Simulation summary

Formula & Symmetry & Functional & Formation energy [eV/atom] & experiment \\
\hline
ZnB2S4 & I-4, no. 82 & r2SCAN meta-GGA & -0.6 & - \\
LiYAu2 & Fm-3m & r2SCAN meta-GGA & -0.7 & - \\
AcAsTe & Pnma, no. 62 & r²SCAN+D4 & -1.5 & - \\
K4OBr2 & I4/mmm & r²SCAN+rVV10 & -1.7 & - \\
Na2BaTiS4 & I-42d & DFT (PBEsol) & -1.6 & - \\
KBO2 & R-3m & HSE06 hybrid DFT & -2.2 & KBO2 (R-3c): formation enthalpy -981.6 kJ/mol, or -2.543 eV/atom (298.15 K) \\
NaNbO2 & P63/mmc, no. 194 & r2SCAN meta-GGA & -2.5 & - \\
Lu2RuCF2 & Immm, no. 71 & r²SCAN+rVV10 & -2.2 & - \\